Simulation summary

r2SCAN predicts that the (110) surface of ScRuGa (Imma) (ending in half a plane of RuGa over Sc) has a μ_loc (topmost Ru atoms) of 0.18 μB.
r2SCAN predicts that the (101) CuLi2O8W2 surface (P-1, no. 2) (Li-terminated, with O and O beneath) has a μ_loc (topmost Cu atoms) of 0.68 μB.
r2SCAN predicts that the (10-1) Ca2O6RuSc surface (P21/c, no. 14) (O-terminated, with O and O beneath) has a μ_loc (topmost Ru atoms) of 1.36 μB.
r2SCAN predicts that the (10-11) epsilon-Fe3Ge surface (terminated by 2 Fe, with FeGe beneath) has a μ_loc (topmost Fe atoms) of 2.91 μB.
r2SCAN predicts that the (100) B2Co9Si4 surface (I-42m, no. 121) (terminated by 2 Co, with 2 Si beneath) has a μ_loc (topmost Co atoms) of 1.48 μB.
r2SCAN+U gives the (10-12) F6NiSrZn surface (P-31c, no. 163) (terminated by 2 F, with 2 F and ZnNi beneath) a μ_loc (topmost Ni atoms) of 1.71 μB.
r2SCAN+U gives the (110) Cd2Mn3O8 surface (C2/m, no. 12) (O-terminated, with O and Cd beneath) a μ_loc (topmost Mn atoms) of 2.41 μB.
r2SCAN predicts that the (100) surface of Co2P (Pnma) (ending in Co over Co, P, P, Co, Co and Co) has a μ_loc (topmost Co atoms) of 1.37 μB.
r2SCAN predicts that the (001) Cu2FeGeSe4 surface (I-42m, no. 121) (terminated by half a plane of Cu, with 2 Se beneath) has a μ_loc (topmost Fe atoms) of 3.31 μB.
r2SCAN gives the (001) perovskite CaIrO3 surface (terminated by 2 O, with O beneath) a μ_loc (topmost Ir atoms) of 0.49 μB.
r2SCAN gives the (0001) InO6Ru2 surface (P-3m1, no. 164) (In-terminated, with 3 O beneath) a μ_loc (topmost Ru atoms) of 0.67 μB.
r2SCAN gives the (100) CrS3Th surface (Pnma, no. 62) (terminated by 2 S, with Th and S beneath) a μ_loc (topmost Cr atoms) of 3.26 μB.
r2SCAN gives the (0001) Gd6MoO12 surface (R-3, no. 148) (terminated by 3 O, with 3 O and 3 Gd beneath) a μ_loc (topmost Gd atoms) of 6.82 μB.
r2SCAN predicts that the (111) L12-ordered IrMn3 surface (IrMn3-terminated, with IrMn3 beneath) has a μ_loc (topmost Mn atoms) of 3.95 μB.
r2SCAN+U+rVV10 predicts that the (11-20) Cl3CsNi surface (P63/mmc, no. 194) (Cl-terminated, with CsNiCl beneath) has a μ_loc (topmost Ni atoms) of 1.67 μB.
r2SCAN gives the (110) CoFe3 surface (P4/mmm, no. 123) (terminated by half a plane of FeCo, with 2 Fe beneath) a μ_loc (topmost Fe atoms) of 3.07 μB and a μ_loc (topmost Co atoms) of 2.04 μB.
r2SCAN predicts that the (110) CrSi2V5 surface (P-4m2, no. 115) (terminated by half a plane of Si, with 2 V beneath) has a μ_loc (topmost Cr atoms) of 1.84 μB.
r2SCAN+U gives the (100) AlO8TiW2 surface (P-1, no. 2) (terminated by 3 O, with O beneath) a μ_loc (topmost W atoms) of 0.34 μB.
r2SCAN predicts that the (101) AsMn2 surface (P4/nmm, no. 129) (As-terminated, with Mn beneath) has a μ_loc (topmost Mn atoms) of 4.19 μB.
r2SCAN+U predicts that the (10-1) surface of Y2AlCrO6 (P21/c) (ending in 2 O over O) has a μ_loc (topmost Cr atoms) of 2.33 μB.
r2SCAN gives the (001) surface of Pr5GeSi2 (I4/mcm) (ending in half a plane of Ge over 2 Pr) (remark: 4f moments left out) a μ_loc (topmost Pr atoms) of 0.09 μB.
r2SCAN predicts that the (010) double perovskite LiO6OsSm2 surface (O-terminated, with O beneath) (remark: 4f moments left out) has a μ_loc (topmost Os atoms) of 1.17 μB.
r2SCAN predicts that the (131) Fe2Ni surface (Cmcm, no. 63) (Fe2Ni-terminated, with Fe2Ni beneath) has a μ_loc (topmost Fe atoms) of 3.10 μB and a μ_loc (topmost Ni atoms) of 0.92 μB.
r2SCAN+rVV10 predicts that the (10-14) Fe2ILa2 surface (P63/mmc, no. 194) (terminated by 2 La, with Fe2I beneath) has a μ_loc (topmost Fe atoms) of 2.70 μB.
r2SCAN+U predicts that the (010) F2La2NiO3 surface (Cccm, no. 66) (terminated by half a plane of O, with F beneath) has a μ_loc (topmost Ni atoms) of 1.66 μB.
r2SCAN gives the (10-11) surface of GeVO2 (R-3m) (ending in half a plane of Ge over O) a μ_loc (topmost V atoms) of 1.15 μB.
r2SCAN+rVV10 gives the (101) surface of NpCl4 (I41/amd) (ending in Cl over Cl and 2 Cl) a μ_loc (topmost Np atoms) of 2.80 μB.
r2SCAN predicts that the (101) ScY surface (Pmma, no. 51) (Sc-terminated, with Y beneath) has a μ_loc (topmost Sc atoms) of 0.19 μB and a μ_loc (topmost Y atoms) of 0.12 μB.
r2SCAN predicts that the (0001) CaNi3 surface (R-3m, no. 166) (terminated by half a plane of Ni, with Ca beneath) has a μ_loc (topmost Ni atoms) of 0.54 μB.
r2SCAN gives the (110) Co3Ga2Zn surface (P4/mmm, no. 123) (Co3Ga2Zn-terminated, with Co3Ga2Zn beneath) a μ_loc (topmost Co atoms) of 1.55 μB.
r2SCAN+U predicts that the (101) beta-CaCr2O4 surface (O-terminated, with O and Cr beneath) has a μ_loc (topmost Cr atoms) of 2.32 μB.
r2SCAN predicts that the (100) surface of Ba6Fe8S15 (I4/m) (ending in half a plane of Ba over 2 S) has a μ_loc (topmost Fe atoms) of 3.10 μB.